Computed values

Task: estimate the DD-RSH-CAM result for a Si dopant on a Sb site (Si_Sb) in zincblende aluminum antimonide (remark: this method missed its lab check).
Answer: maximum stable charge state 0.00 e and lowest charge state that is stable -1 e

Task: estimate the HSE06 hybrid DFT result for a Ta dopant on a Dy site (Ta_Dy) in cubic dysprosium oxide (on the 24d site with 6 O neighbours at a mean 2.28 Å).
Answer: maximum stable charge state 2 e and lowest charge state that is stable -1 e